Task: estimate the r2SCAN result for the 193Ir Mössbauer parameters of ZrNb4Ir5 (P4/mmm).
Answer: mean isomer shift against Ir metal 1.11 mm/s

Q: What does r²SCAN+rVV10 give for C8H5F3OS (P21/c)?
A: The nearest neighbours (C–H) is 1.08 Å, the nearest neighbours (C–O) is 1.21 Å, the nearest neighbours (C–F) is 1.33 Å, the nearest neighbours (C–C) is 1.39 Å and the nearest neighbours (C–S) is 1.75 Å.